Computed values

| Crystal | Symmetry | Method | Remark | Result |
|---|---|---|---|---|
| La4OsPtBr2 | P2/m | r2SCAN+rVV10 | - | interband ε2 (3 eV) 10; interband ε2 (5 eV) 6.5 |
| Dy6TeO12 | R-3 | r2SCAN meta-GGA | 4f levels left out | energy above hull 0.0 meV/atom; density 8.37 g/cm³; formation energy with spin-orbit coupling -3.422 eV/atom |
| LaPtAuCd2 | I4mm | r2SCAN meta-GGA | - | permittivity at 633 nm (ε1) -3.8; permittivity at 633 nm (ε2) 9.8 |
| Dy3Cu4Si4 | Immm | r2SCAN meta-GGA | - | field gradient Vzz (Cu) -2.05 ×10²¹ V/m²; field gradient's asymmetry (Cu) 0.64; quadrupole coupling size (Cu) 10.9 MHz; highest NQR line (Cu) 5.80 MHz |
| ScNi2 | Fd-3m | r2SCAN meta-GGA | - | absorption of a small sphere in water (400 to 700 nm) 17 μm²/μm³; absorption of a small sphere in water (700 to 1350 nm) 3.3 μm²/μm³ |
| CuZrI6 | C2 | r2SCAN+rVV10 | - | electron mass (at 9° from [101]) 5.3 m_e; electron mass (along b) 9.7 m_e; electron mass (at 6° from [10−1]) 16 m_e |
| KCe2InBr8 | P2/m | r2SCAN+U | - | hole mass (at 6° from the normal to the ab plane) 1.3 m_e; hole mass (at 6° from a) 2.2 m_e; hole mass (along b) 4.7 m_e |
| Ti2GeN | R-3m | r2SCAN meta-GGA | - | states at the Fermi level per eV per atom of its element (Ti 3d) 0.90; states at the Fermi level per eV per atom of its element (Ge 4s) 0.034; states at the Fermi level per eV per atom of its element (Ge 4p) 0.24; states at the Fermi level per eV per atom of its element (N 2p) 0.050 |
| Rb2TiI4Br2 | C2/m | r2SCAN+rVV10 | - | energy of formation -1.39 eV per atom |
| ZrAtBr2 | Ama2 | r2SCAN+rVV10 | - | energy of formation -1.33 eV per atom |
| Y3Au4 | R-3 | r2SCAN meta-GGA | - | mean Bader charge (Y) 1.79 e; mean Bader charge (Au) -1.34 e |
| Ba4(HF2)(PF6)3F4 | P-1 | r2SCAN meta-GGA | - | bulk modulus 31 GPa |